First-principles data

PBE+D3(BJ) gives ordered W0.5Mo0.5SeTe (P-6m2) (under biaxial strain of -0.5% in the (0001) plane) a lowest optical phonon at the zone centre (negative if imaginary) of 30.92 cm⁻¹.